First-principles data

Calculations on the CrV2Zr3As3(001) surface [I4/mmm, no. 139] with DFT (PBEsol) yield a surface energy of 1.6 J/m2.
Calculations on GaTiO3 [P-31m] with r²SCAN+U yield a density of 4.10 g/cm³ and an energy above competing phases of 37 meV/atom.
With r2SCAN meta-GGA, we obtain for Ta3SrO4 [C2/m, no. 12] a volume of 15 Å³/atom.
With r²SCAN+U, we obtain for Mn2CuLuO4 [P-3m1, no. 164] a density of 6.18 g/cm³ and an energy above competing phases of 70 meV/atom.
Calculations on CrHo2O2S4 [P21/c, no. 14] with r²SCAN+rVV10 yield a volume of 16 Å³/atom.
Calculations on Ba2Fe2O5 [Cmcm] with HSE06 hybrid DFT yield a theoretical least direct gap of 4.45 eV.
With the RPA on formation and cohesion (on r²SCAN's orbitals), we obtain for MgCaTe2 [R-3m, no. 166] a formation energy by the RPA of -1.45 eV per atom and a cohesive energy by the RPA of 3.29 eV per atom.
With r²SCAN+rVV10, we obtain for HfNiTe4 [P2/m, no. 10] a volume of 26 Å³/atom.
With r²SCAN+rVV10, we obtain for Bi3LaO6 [P-1, no. 2] (no spin) a density of 8.02 g/cm³ and a cohesive energy of 4.85 eV/atom.
Calculations on MoLuO4 [C2/c, no. 15] with the RPA on the spins' coupling (on r²SCAN+U's orbitals) (remark: too small to rank the orders) yield a lead of parallel spins by the RPA of -4 meV per magnetic atom.
Calculations on RhC2O5 [P1] with r²SCAN+rVV10 yield a density of 3.12 g/cm³, an energy above competing phases of 90 meV/atom, a cohesive energy of 5.58 eV/atom and a states at Fermi level of 0.15 per eV per atom.
With r2SCAN meta-GGA, we obtain for CuFe2Hf5 [R-3m, no. 166] (remark: the magnetic order is undecided) a magnetic moment of 0.3 μB/atom.